First-principles data

| crystal | system | method | remark | undoped-host energy of the K conduction-band valley measured from the conduction band minimum [eV] | Δ(E_K − E_CBM) of the conduction valley at K on doping [eV] | depth of the K valence valley below the VBM, undoped host [eV] | doped-minus-undoped depth of the valence valley at K below the valence band edge [eV] |
|---|---|---|---|---|---|---|---|
| Mo-site-doped 2H-MoTe2 (P63/mmc) with an atomic ratio Tc/(Mo + Tc) of 4.17% (5.4×10²⁰ cm⁻³) | bulk layered host, neutral dopants in periodic supercell geometry, lattice held at undoped r2SCAN+rVV10 values, site sym. mm2, w/o SOC | TASK on r2SCAN+rVV10 geometries | not checked against measurements; another form is close in energy, and other methods may prefer it | 0.027 | 0.017 | 0.040 | -0.007 |